DFT results

* fluorite-type BaBr2: r²SCAN+U ΔSCF, scaled to measurement estimated lowest Eu²⁺ 4f→5d absorption energy 3.24 eV
* CaCN2 (Pnma): r²SCAN+U ΔSCF, scaled to measurement estimated lowest Eu²⁺ 4f→5d absorption energy 2.63 eV
* hexagonal K2SiF6 (P63mc), site: K1: r²SCAN+U ΔSCF estimate, scaled to measurement estimated lowest Eu²⁺ 4f→5d absorption energy 4.06 eV
* RbMgF3 (P63/mmc): r²SCAN+U ΔSCF, scaled to measurement estimated lowest Eu²⁺ 4f→5d absorption energy 3.66 eV
* Ba2SrBr6 (Immm): r²SCAN+U ΔSCF, scaled to measurement estimated lowest Eu²⁺ 4f→5d absorption energy 3.18 eV
* Sr3PO4N (Cc): r²SCAN+U ΔSCF, scaled to measurement estimated lowest Eu²⁺ 4f→5d absorption energy 2.32 eV
* CsBa2Br3Cl2 (P21/c): r²SCAN+U ΔSCF, scaled to measurement estimated lowest Eu²⁺ 4f→5d absorption energy 3.06 eV